{"compound": "diamond cubic Si", "space_group": "Fd-3m", "system": "vacancy of Si next to interstitial F, charge 0, spin 1/2, about Cs symmetry, nucleus: Si with 4 Si at 2.34 to 2.37 Å, 6.06 Å from the atom with the most spin, mean of 2 alike", "method": "DD-PBE0 on HSE06 geometries", "spin density integrated over the atom's Voronoi cell [electrons]": 0.017}